Simulation summary

HfZr3Ga4Sb4 [I4mm] by r2SCAN meta-GGA → calculated bandgap energy 0.00 eV
PGaO2S [P4mm] by HSE06+D3 → calculated bandgap energy 1.11 eV